{"compound": "octafluorocyclobutane adsorbed on hydroxylated bixbyite Y2O3(111), with 3.1 bridging OH per nm²", "system": "non-dissociative adsorption, θ = 0.52 nm⁻²", "method": "r²SCAN+rVV10", "closest bonding distance of adsorbate F to surface Y [Å]": 2.84, "largest change in carbon-fluorine bond length on adsorption [Å]": 0.013}